WC gives Cu3TeS3F (R3m) a calculated minimum direct band gap of 0.782 eV.

EAM (force field) gives TiPd₂Ag₄ (#12) (uniaxial [010] strain of -1%) (remark: doubtful: it relaxed to a cell whose proportions differ from the given one's by over 8%) a mean atomic volume of 16.5 Å^3/atom.

PET-OMat-S (machine-learned potential) predicts that CrFeB₄ (#191) has a mean atomic volume of 7.4 Å^3/atom.

PBEsol gives MgVO₃ (#148) (moments aligned ferromagnetically) a net spin moment of 0.20 Bohr magnetons per atom.